Langmuir–Hinshelwood step cyclo[C(CHCH3)CCHCHCH](a) + O(a) → cyclo[C(CHCH2)CCHCHCH](a) + OH(a) over Ru(10-15); RPBE//rev-vdW-DF2; activation energy E_a (reference: reactants adsorbed separately): 1.05 eV
reaction Ir(acac)(CO)2* + O* → Ir(acac)(CO)* + CO2* on Ir(211), acac: acetylacetonate; rev-vdW-DF2 (remark: this method missed its lab check; only an estimate, as no saddle converged); activation energy E_a (reference: reactants adsorbed separately): 1.84 eV
reaction of adsorbed SiH4 with adsorbed Cl to form adsorbed SiH3 and adsorbed HCl on the Si-terminated (112) surface of WSi2 in the tetragonal structure; RPBE//rev-vdW-DF2; activation energy E_a (reference: reactants adsorbed separately): 1.68 eV
Langmuir–Hinshelwood step cyclo[CH(O)CH2CHCHCHCHCH2CH](a) + O(a) → cyclo[C(O)CH2CHCHCHCHCH2CH](a) + OH(a) over Cu(111); rev-vdW-DF2 (remark: this method missed its lab check); activation energy E_a (reference: reactants adsorbed separately): 1.24 eV
surface step Al(C2H5)3Cl* + NiCl* → Al(C2H5)2Cl* + Ni(C2H5)Cl* on the Al/Ni-terminated (110) face of NiAl; optB88-vdW//rev-vdW-DF2 (remark: the same calculation in rev-vdW-DF2 missed its lab check; only an estimate, as no saddle converged); activation energy E_a (reference: reactants adsorbed separately): 0.10 eV
the reaction hfac* + H2O* → Hhfac* + OH* on Rh(111), Hhfac: hexafluoroacetylacetone (enol), hfac: hexafluoroacetylacetonate; rev-vdW-DF2 (remark: this method missed its lab check; the saddle is mainly another motion than the bond's breaking); activation energy E_a (reference: reactants adsorbed separately): 0.17 eV
CHNC + O → CNC + OH reaction with all species adsorbed on Co(0001); r2SCAN+rVV10//rev-vdW-DF2 (remark: the same calculation in rev-vdW-DF2 missed its lab check); activation energy E_a (reference: reactants adsorbed separately): 1.20 eV
Al(CH3)2(a) + MoO2Cl2(a) → Al(CH3)2Cl(a) + MoO2Cl(a) on a Mo(110) surface; optB88-vdW//rev-vdW-DF2 (remark: the same calculation in rev-vdW-DF2 missed its lab check; only an estimate, as no saddle converged); activation energy E_a (reference: reactants adsorbed separately): 0.31 eV
the reaction Ti(N(CH3)2)2Cl* + Al(CH3)2Cl2* → Ti(N(CH3)2)2(CH3)Cl* + Al(CH3)Cl2* on Al-terminated γ-TiAl(110); RPBE//rev-vdW-DF2 (remark: may include the slab's own magnetism; the program warned about an electronic state; close to its periodic image, so may depend on the cell's size; only an estimate, as no saddle converged); activation energy E_a (reference: reactants adsorbed separately): 1.83 eV
surface step AlH(CH3)2I* + ScI2* → Al(CH3)2I* + ScHI2* on the Al/Sc-terminated (111) face of Al3Sc; rev-vdW-DF2 (remark: this method missed its lab check; the barrier may be too low, as DFT didn't follow the whole path; a lower minimum lies just before the saddle; the top lies below the separated reactants or products); activation energy E_a (reference: reactants adsorbed separately): -0.14 eV
reaction Cu(P(CH3)3)(Cp)* + H* → Cu(P(CH3)3)* + CpH* on Al-terminated θ-CuAl2(001); rev-vdW-DF2 (remark: this method missed its lab check; only an estimate, as no saddle converged); activation energy E_a (reference: reactants adsorbed separately): 0.21 eV
surface reaction H2O_ads + I_ads → HI_ads + OH_ads on Al-terminated Al3Ta(110); RPBE//rev-vdW-DF2 (remark: a lower minimum lies just before the saddle); activation energy E_a (reference: reactants adsorbed separately): 0.68 eV